Calculated properties

According to r²SCAN, with a whole hole, orthorhombic (SF3)(BF4) (Pnma) (element: S, hole: whole) has a first inflection point of the S K-edge with a full core hole of 2477.9 eV, a position of the first S K-edge XANES peak (full core hole) of 2478.3 eV, an absorption cross-section at the first S K-edge peak with a full core hole of 1.358 Mb and a S K-edge XANES main peak position with a full core hole of 2478.3 eV.

According to r²SCAN, with a whole hole, orthorhombic SO2Cl2 (Fdd2) (element: S, hole: whole) has a first inflection point of the S K-edge with a full core hole of 2476.2 eV, a position of the first S K-edge XANES peak (full core hole) of 2477.8 eV, an absorption cross-section at the first S K-edge peak with a full core hole of 0.486 Mb and a S K-edge XANES main peak position with a full core hole of 2477.8 eV.

According to r²SCAN, with a whole hole, beta-SO3 (P21/c) (element: S, hole: whole) has a first inflection point of the S K-edge with a full core hole of 2478.7 eV, a position of the first S K-edge XANES peak (full core hole) of 2479.2 eV, an absorption cross-section at the first S K-edge peak with a full core hole of 0.644 Mb and a S K-edge XANES main peak position with a full core hole of 2479.2 eV.